DFT results

DFT-r2SCAN run on Fe7Ni2 (space group P-3m1) finished: ρ = 8.08 g/cc, decomposition energy ΔEd (compound minus competing phases) = 24 meV per atom, E_coh = 4.70 eV/atom, density of states at the Fermi level = 0.58 per eV per atom
DFT-r2SCAN run on Sc3SnN (space group Pm-3m) finished: rms Fermi velocity = 4.02 10⁵ m/s
DFT-r2SCAN run on Dy2ZrN3 (space group P-3m1) finished: volume = 13.6 Å³/atom
Boltzmann equation in PET-MAD, on a structure that the potential relaxed and DFT didn't run on Al2SiO5 (space group Pnma), temperature: 300 finished: relative coherence contribution to the lattice thermal conductivity at 300 K (BTE, machine-learned potential) = 4.40 %, fractional four-phonon scattering rate Γ4/Γ_tot of heat-carrying phonons at 300 K from the Boltzmann transport equation (BTE) using an ML interatomic potential = 7.7 %, MFP below which phonons contribute 50% of κ_lat at 300 K (ML potential, BTE) = 40.2 nm, a-axis lattice thermal conductivity at 300 K (BTE, machine-learned potential) = 13.15 W/mK, κL along b at 300 K (BTE, MLIP) = 13.60 W/mK, c-axis lattice thermal conductivity at 300 K from the Boltzmann transport equation with a machine-learned potential = 24.68 W/mK; vs experiment: thermal conductivity 9.1 W/(m K) (sillimanite, dense, approximate), thermal conductivity 9.08 W/(m K) (sillimanite, 298 K, natural)
perturbation theory (r²SCAN) run on CuMgInTe3 (space group C222_1), temperature: 600, bands: hse06, carriers: holes, doping: 19 finished: optical dielectric constant (AMSET input) = 8.6
DFT-HSE06 run on Al2SbP (space group P-4m2) finished: total magnetic moment per atom = 0.00 Bohr magnetons per atom
DFT-r2SCAN run on NdCu2Si2 (space group I4/mmm) finished: energy width of the hyperbolic regime = 0.00 eV, C* value in CIELAB colour space = 4, color coordinate L* = 75, a* = 4, CIELAB yellow-blue coordinate b* = 1, smallest principal value of ħω_p = 5.21 eV
DFT-r2SCAN run on Mn3Co4Al (space group I4/mmm), (114) surface finished: surface energy per unit area = 2.40 J/m^2
r²SCANh run on La4Bi2O9 (space group P1) finished: total magnetic moment per atom = 0.00 Bohr magnetons per atom
r²SCAN+rVV10 run on LaLuAl4 (space group R-3m) finished: total magnetic moment per atom = 0.00 Bohr magnetons per atom
DFT-r2SCAN run on SrInBi2 (space group P4/mmm) finished: ΔEf = -0.49 eV/atom
the RPA on formation and cohesion (on r²SCAN's orbitals) run on ScInN2 (space group Pna21) finished: cohesive energy in the random-phase approximation = 4.87 eV/atom
r²SCAN+rVV10 run on AgInSeS (space group Cc) finished: shear modulus of elasticity = 13 GPa, tensile modulus = 36 GPa
DFT-r2SCAN run on Ca4GeN4 (space group C2/c), (100) slab finished: surface energy per unit area = 0.79 J/m^2
G0W0 from r²SCAN, before the exciton run on Li2MgO2 (space group P-3m1) finished: theoretical G0W0 band gap without excitonic effects = 8.36 eV
DD-r²SCANH with spin-orbit coupling run on NaGeSbTe3 (space group P3m1) finished: theoretical E_gap = 0.82 eV
DFT-r2SCAN run on Li2Th2Zn15 (space group R-3m) finished: ρ = 7.95 g/cc, decomposition energy ΔEd (compound minus competing phases) = -8 meV per atom, E_coh = 2.22 eV/atom, density of states at the Fermi level = 0.29 per eV per atom
AMSET (on r²SCAN's bands) run on PbSe3 (space group P21/m) finished: electron mobility in the photodiode = 40.0 cm²/Vs, μp in the photodiode = 10.2 cm²/Vs
DFT-HSE06 run on Al3BN4 (space group Cm) finished: theoretical lowest direct bandgap = 5.29 eV
DFT-r2SCAN run on GdPd2Si (space group Pnma) finished: shear modulus of elasticity = 47 GPa, tensile modulus = 126 GPa
Boltzmann equation in r²SCAN run on aluminium selenate (Al2(SeO4)3) (space group R-3) finished: Wigner coherence term as a fraction of the total lattice thermal conductivity at 300 K (r2SCAN, Boltzmann transport) = 27.00 %, max-to-min anisotropy ratio of the phonon thermal conductivity at 300 K from r²SCAN BTE calculations = 1.23, minimum over directions of the r2SCAN lattice thermal conductivity (LTC) at 300 K = 2.10 W/mK, mean phonon Γ/ω at 300 K (r2SCAN BTE) = 2.70 %, average κL at 300 K (BTE, r2SCAN) = 2.38 W/mK
r²SCAN+rVV10 run on LiAcBi (space group P4/nmm) finished: maximum on-site magnetic moment = 0.11 μ_B, μ0M = 0.00 T, magnitude of the spin polarization at the Fermi level = 0.00 %, energy by which FM order is favored over the best competing order = -6 meV per magnetic atom
DFT-r2SCAN run on cubic diamond (carbon), (331) slab finished: surface energy per unit area = 5.20 J/m^2; vs experiment: C (diamond, Fd-3m): surface energy 5 J/m² (freshly cleaved, rounded value)
r²SCAN+U run on Fe2AlO4 spinel finished: ΔEf = -2.19 eV/atom
r²SCAN+rVV10 run on HoRh3Si7 (space group R-3c), (11-23) slab finished: workfunction = 4.23 eV
r²SCAN+rVV10 run on Ti3Cu2O (space group P4_132) finished: maximum on-site magnetic moment = 0.41 μ_B, μ0M = 0.00 T, magnitude of the spin polarization at the Fermi level = 0.00 %, energy by which FM order is favored over the best competing order = -4 meV per magnetic atom
DFT-r2SCAN run on Ra2Ge (space group Pnma), (001) slab finished: workfunction = 2.19 eV
DFT-r2SCAN run on Zr3GaC (space group Cmcm), (150) slab finished: surface energy per unit area = 1.98 J/m^2
MS2 run on LiN (space group Immm) finished: ρ = 1.95 g/cc, density of states at the Fermi level = 0.19 per eV per atom
DFT-r2SCAN run on V4CN (space group C2/m) finished: bulk modulus B0 = 246 GPa
DFT-r2SCAN run on Fe4Ni3 (space group P-1) finished: maximum on-site magnetic moment = 2.93 μ_B, μ0M = 1.97 T, magnitude of the spin polarization at the Fermi level = 60 %, energy by which FM order is favored over the best competing order = 53 meV per magnetic atom
anisotropic Eliashberg theory in r²SCAN run on NdNiSi2 (space group Cmcm) finished: superconducting transition temperature from anisotropic Eliashberg theory in r2SCAN, including any correction for spin-orbit coupling = 0.4 K